Simulation summary

Within RPBE, Sn4Rh6B (space group P6_3/mmc) (remark: −0.16 eV on another face) is found to have an adsorption energy of atomic hydrogen at the GGA-RPBE level of -0.73 eV.
A (3 0 1)-oriented surface of Pt8Sb (space group I4/mmm) was studied in RPBE, where its adsorption energy of atomic hydrogen at the GGA-RPBE level equals -0.36 eV, its OH adsorption energy (RPBE) equals 0.92 eV and its RPBE-calculated ΔE_ads(H) − ΔE_ads(OH) equals -1.28 eV.
A (10-10)-oriented surface of PtBa (space group P6_3/mmc) was studied in RPBE, where its adsorption energy of atomic hydrogen at the GGA-RPBE level equals -0.28 eV, its adsorption energy of atomic sulfur at the GGA-RPBE level equals -1.54 eV and its RPBE adsorption energy difference E_ads(H) − E_ads(S) equals 1.26 eV.
The (01-18) surface of Sc4Sb3Se (space group R-3m) was studied in RPBE, where its adsorption energy of atomic hydrogen at the GGA-RPBE level equals 0.43 eV.
Within RPBE, a (1 0 0)-oriented surface of Bi3Pt2Sb (space group P2_1) is found to have an adsorption energy of atomic hydrogen at the GGA-RPBE level of 0.14 eV.
Within RPBE, a (1 1 -1)-oriented surface of ziesite (V2Cu2O7) (slab: large) (remark: relaxed again into space group C2/m, with a volume 30% larger than its try's) is found to have an adsorption energy of atomic hydrogen at the GGA-RPBE level of -1.11 eV.
Within RPBE, a (1 1 1)-oriented surface of Pt2MnSc (space group P4/mmm) is found to have an adsorption energy of atomic hydrogen at the GGA-RPBE level of -0.24 eV.
Within RPBE, a (1 1 3)-oriented surface of Pt9TaHo2 (space group P4/mmm) is found to have an adsorption energy of atomic hydrogen at the GGA-RPBE level of -0.68 eV.
Within RPBE, a (1 1 1)-oriented surface of Tl3Dy (space group Pm-3m) (remark: relaxed again to a volume 8% larger than its try's) is found to have an adsorption energy of atomic hydrogen at the GGA-RPBE level of 0.21 eV, an OH adsorption energy (RPBE) of -1.24 eV and a RPBE-calculated ΔE_ads(H) − ΔE_ads(OH) of 1.44 eV.
A (0 0 1)-oriented surface of stannite SnHgCu2Se4 (space group I-42m) (slab: large) was studied in RPBE, where its adsorption energy of atomic hydrogen at the GGA-RPBE level equals 0.757 eV.
A (0 1 0)-oriented surface of SnCo2Er2 (space group Cmmm) was studied in RPBE, where its adsorption energy of atomic hydrogen at the GGA-RPBE level equals -0.62 eV.
Within RPBE, a (0 1 1)-oriented surface of In2Co (space group Fddd) is found to have an adsorption energy of atomic hydrogen at the GGA-RPBE level of -0.06 eV, an OH adsorption energy (RPBE) of 0.10 eV and a RPBE-calculated ΔE_ads(H) − ΔE_ads(OH) of -0.16 eV.
Within RPBE, a (1 1 1)-oriented surface of Ru3Sr2O8 (space group C2/m) is found to have an adsorption energy of atomic hydrogen at the GGA-RPBE level of -0.78 eV.
A (1 0 1)-oriented surface of RhLuGe (space group Pnma) was studied in RPBE, where its adsorption energy of atomic hydrogen at the GGA-RPBE level equals -0.616 eV, its CO adsorption energy (RPBE) equals -1.73 eV and its RPBE-calculated ΔE_ads(H) − ΔE_ads(CO) equals 1.12 eV.
Within RPBE, a (1 1 0)-oriented surface of Ti2ZrGe (space group P4_2/n) (slab: large) is found to have an adsorption energy of atomic hydrogen at the GGA-RPBE level of -0.80 eV, an adsorption energy of atomic nitrogen at the GGA-RPBE level of -1.75 eV and a RPBE adsorption energy difference E_ads(H) − E_ads(N) of 0.945 eV.
Within RPBE, a (1 0 1)-oriented surface of VK3O4 (space group I-42m) (remark: relaxed again to a volume 9% larger than its try's) is found to have an adsorption energy of atomic hydrogen at the GGA-RPBE level of 0.63 eV.
HfZr3 (space group P6/mmm) (slab: large) was studied in RPBE (remark: −1.03 eV on another face), where its adsorption energy of atomic hydrogen at the GGA-RPBE level equals -0.72 eV.
Within RPBE, a (11-21)-oriented surface of SnRhY (space group P-62m) is found to have an adsorption energy of atomic hydrogen at the GGA-RPBE level of -0.39 eV, an adsorption energy of atomic sulfur at the GGA-RPBE level of -1.83 eV and a RPBE adsorption energy difference E_ads(H) − E_ads(S) of 1.44 eV.
Within RPBE, a (1 3 0)-oriented surface of GaHf3N (space group Cmcm) is found to have an adsorption energy of atomic hydrogen at the GGA-RPBE level of -1.131 eV.
A (0 1 7)-oriented surface of Au4Ag3 (space group Immm) was studied in RPBE, where its adsorption energy of atomic hydrogen at the GGA-RPBE level equals 0.19 eV, its OOH adsorption energy (RPBE) equals 4.329 eV and its RPBE-calculated ΔE_ads(H) − ΔE_ads(OOH) equals -4.14 eV.
Within RPBE, a (10-10)-oriented surface of Sn3NiHf5 (space group P6_3/mcm) is found to have an adsorption energy of atomic hydrogen at the GGA-RPBE level of -0.99 eV, an adsorption energy of atomic sulfur at the GGA-RPBE level of -2.584 eV and a RPBE adsorption energy difference E_ads(H) − E_ads(S) of 1.59 eV.
Within RPBE, a (1 1 0)-oriented surface of Tc2TiPa (space group Fm-3m) is found to have an adsorption energy of atomic hydrogen at the GGA-RPBE level of -0.78 eV, an adsorption energy of atomic sulfur at the GGA-RPBE level of -2.63 eV and a RPBE adsorption energy difference E_ads(H) − E_ads(S) of 1.85 eV.
A (0 1 0)-oriented surface of MoTiB (space group Cmcm) was studied in RPBE, where its adsorption energy of atomic hydrogen at the GGA-RPBE level equals -0.61 eV.
A (1 1 4)-oriented surface of Pt4Ca2As2P (space group I-4m2) was studied in RPBE, where its adsorption energy of atomic hydrogen at the GGA-RPBE level equals -0.10 eV, its CO adsorption energy (RPBE) equals -1.078 eV and its RPBE-calculated ΔE_ads(H) − ΔE_ads(CO) equals 0.98 eV.
A (01-11)-oriented surface of U2O2Se (space group P-3m1) was studied in RPBE, where its adsorption energy of atomic hydrogen at the GGA-RPBE level equals 0.48 eV.
Within RPBE, a (0001)-oriented surface of AlZn (space group R-3m) is found to have an adsorption energy of atomic hydrogen at the GGA-RPBE level of 0.546 eV, a CO adsorption energy (RPBE) of 0.16 eV and a RPBE-calculated ΔE_ads(H) − ΔE_ads(CO) of 0.38 eV.
Within RPBE, a (0 0 1)-oriented surface of Zn3Hf5 (space group P4/mmm) is found to have an adsorption energy of atomic hydrogen at the GGA-RPBE level of -0.63 eV.
Within RPBE, a (0 0 1)-oriented surface of Ga2Pd2Mg7 (space group C2/m) (remark: relaxed again into space group P-3m1) is found to have an adsorption energy of atomic hydrogen at the GGA-RPBE level of -0.01 eV.
The (100) surface of NbTe4 (space group P4/mcc) was studied in RPBE, where its adsorption energy of atomic hydrogen at the GGA-RPBE level equals 0.37 eV, its adsorption energy of atomic nitrogen at the GGA-RPBE level equals 2.31 eV and its RPBE adsorption energy difference E_ads(H) − E_ads(N) equals -1.938 eV.
Within RPBE, a (0 1 0)-oriented surface of Ga2NiY (space group Cmcm) (slab: large) is found to have an adsorption energy of atomic hydrogen at the GGA-RPBE level of -0.28 eV, an adsorption energy of atomic nitrogen at the GGA-RPBE level of -0.60 eV and a RPBE adsorption energy difference E_ads(H) − E_ads(N) of 0.32 eV.
The (10-110) surface of Ti2Ta2NbC5 (space group R3m) (slab: large) was studied in RPBE, where its adsorption energy of atomic hydrogen at the GGA-RPBE level equals -0.19 eV, its adsorption energy of atomic chlorine at the GGA-RPBE level equals -1.23 eV and its RPBE adsorption energy difference E_ads(H) − E_ads(Cl) equals 1.04 eV.
A (1 3 0)-oriented surface of Ti4GeN2 (space group Cmcm) was studied in RPBE, where its adsorption energy of atomic hydrogen at the GGA-RPBE level equals -1.078 eV.